DFT results

* +0.65% strained MOF Mg(pyz)2NbOF5: r2SCAN-D4 geometry with van der Waals radii free diameter at the neck 3.50 Å
* Cd(fluoropyrazine)(pyrazine)TaOF5: r2SCAN-D4 geometry with van der Waals radii free diameter at the neck 3.67 Å
* MOF Ca(pyz)2GeF6: r2SCAN-D4 geometry with van der Waals radii free diameter at the neck 4.03 Å